DFT results

hexagonal CoB (#187)
functional: HSE06 hybrid DFT
remark: without LO-TO splitting
top zone-centre optical mode: 560 1/cm

Ag2HgGeTe4 (I-42m), +1.5% biaxial strain in the (100) plane, other dimensions held
functional: PET-OMat-S+D3(BJ) (machine-learned potential)
remark: without LO-TO splitting
top zone-centre optical mode: 207 1/cm

monoclinic SrCa4CdSe6 (#12), -2.4% biaxial strain in the (010) plane
functional: DFT (PBEsol)
remark: without LO-TO splitting
top zone-centre optical mode: 241 1/cm

orthorhombic Y2S3 (#70)
functional: DFT (PBEsol)
remark: without LO-TO splitting
top zone-centre optical mode: 327 1/cm

ZnBr3 (C2), on the lattice of CdBr3
functional: WC
remark: without LO-TO splitting
top zone-centre optical mode: 224 1/cm

SrPd2SiAs (I4mm), on the lattice of SrPd2SiP
functional: HSE12
remark: without LO-TO splitting
top zone-centre optical mode: 363 1/cm

monoclinic Ca2AlF8 (#12), +3% shear strain between [100] and [010]
functional: r2SCAN meta-GGA
remark: without LO-TO splitting
top zone-centre optical mode: 617 1/cm

ThCr2Si2-type LaNi2As2, +0.75% biaxial strain in the (001) plane
functional: r2SCAN meta-GGA
remark: without LO-TO splitting
top zone-centre optical mode: 233 1/cm